Within r²SCAN+rVV10, a 6-atom W cluster on Mo(110) (lowest form found, unreacted with the surface) (remark: this method missed its lab check) is found to have a binding energy per atom against isolated adatoms (positive if bound) of 0.71 eV, an energy to detach one atom as an isolated adatom of 1.36 eV, an energy per atom relative to the bulk metal of 1.14 eV, a binding energy per atom against free atoms (positive if bound) of 7.21 eV, an energy to split into adsorbed clusters of 4 and 2 atoms of 1.42 eV and an energy to split into adsorbed clusters of 3 and 3 atoms of 2.04 eV.

Ti_4 on fully CH₃-terminated Si(111) (one CH₃ on each top Si atom) (lowest form found, unreacted with the surface) was studied in r²SCAN+rVV10 (remark: this method missed its lab check; an atom lies within the surface; includes the cost of raising sunken adatoms to the surface; a much lower form may have been missed; rests on an intact structure that is metastable against reacting with the surface), where its binding energy per atom against isolated adatoms (positive if bound) equals -0.16 eV and its energy to detach one atom as an isolated adatom equals 1.14 eV.